## Cd1 Mg3 Te4 in P-4m2, tetragonal, (001) surface, a half-occupied layer of Cd termination above Te, from the bulk band edges
HSE06 results
EA: 3.24 eV

## Cu3TaTe4 in P-43m, (110) surface, ending in half a plane of Cu2Te2 over CuTaTe2, from the bulk band edges
HSE06 results
EA: 3.12 eV

## O6 Sr3 W1 in C2/m, monoclinic, (110) surface, a half-occupied layer of Sr termination above O, from the bulk band edges
r2SCAN results
EA: 0.33 eV

## BaCN2 in R-3c, (41-50) surface, ending in N over BaC (out of BaCN), half a plane of N, Ba, C, N (out of BaCN), BaC and N, from the bulk band edges
HSE06 results
EA: 1.48 eV

## BiSbTe3 in R3m, (0001) surface, ending in Te over Sb, from the bulk band edges
HSE06 results
EA: 4.28 eV

## C6H15NO8 in P2_1, monoclinic, (100) surface, H (out of HO) termination above H, O (out of HO) and H, from the bulk band edges
HSE06 results
EA: 1.07 eV

## Y2Ag3BiS6 in C2/m, (100) surface, ending in AgBiS2 over YAgS2, from the bulk band edges
r2SCAN results
EA: 3.55 eV

## Hg1 Mg1 S2 in R3m, rhombohedral, (01-18) surface, MgS (out of Hg1 Mg1 S2) termination above Hg1 Mg1 S2, from the bulk band edges
HSE06 results
EA: 4.85 eV

## Ca2ZnGe2O7 in P-421m, (110) surface, ending in GeO over 2 O, from the bulk band edges
HSE06 results
EA: 2.39 eV

## Cd4 O1 S3 in Pmn2_1, orthorhombic, (100) surface, Cd termination above 2 S, from the bulk band edges
HSE06 results
EA: 5.16 eV

## La11Y5O24 in C2, (001) surface, ending in LaO2 over La2O, from the bulk band edges
HSE06 results
EA: 0.15 eV

## CoSF in P2/m, (110) surface, ending in F over S, from the bulk band edges
r2SCAN results
EA: 4.67 eV

## C8H6Br2CdN4 in Cmcm, orthorhombic, (110) surface, 2 Br (out of CNBr2) termination above Cd, from the bulk band edges
r2SCAN+rVV10 results
EA: 5.67 eV

## K2HgCl4·H2O in Pbam, orthorhombic, (001) surface, K2Cl2 termination above 2 H, from the bulk band edges
HSE06 results
EA: 2.46 eV

## FeIn(AsO4)2 in I-4m2, (110) surface, ending in 2 O over InAs, from the bulk band edges
HSE06 results
EA: 5.29 eV

## F1 O1 Y1 in P2_1/c, monoclinic, (111) surface, F termination above O, from the bulk band edges
r2SCAN results
EA: 1.00 eV

## SrBi2O6 in P-31m, (10-10) surface, ending in half a plane of SrO2 over Bi, from the bulk band edges
r2SCAN results
EA: 5.06 eV

## B1 O5 P1 Sr1 in P3_121, trigonal, (10-10) surface, O (out of SrPO) termination above O, SrP (out of SrPO) and O, from the bulk band edges
r2SCAN results
EA: 1.10 eV

## Cu2 Mg1 Se3 Si1 Te1 in Cm, monoclinic, (001) surface, a half-occupied layer of Cu termination above TeSe, from the bulk band edges
HSE06 results
EA: 3.43 eV

## orthorhombic SrGe2, (001) surface, Sr termination above 2 Ge, from the bulk band edges
HSE06 results
EA: 2.39 eV

## Mg1 O5 Zr2 in Cmcm, orthorhombic, (001) surface, O termination above ZrO, from the bulk band edges
r2SCAN results
EA: 1.77 eV

## Se3 Tl2 in C2/c, monoclinic, (11-1) surface, Tl termination above Tl and Se, from the bulk band edges
HSE06 results
EA: 3.40 eV

## FeAl3 in P42/mnm, (111) surface, ending in half a plane of Al over Al, from the bulk band edges
HSE06 results
EA: 3.94 eV

## Rb3MnH5 in I4/mcm, (100) surface, ending in Rb over 2 H, from the bulk band edges
HSE06 results
EA: 0.13 eV